Simulation summary

InSbSeTe2, ultrathin sheet
functional: DFT-HSE06
remark: doubtful
CBM depth below vacuum: 4.69 eV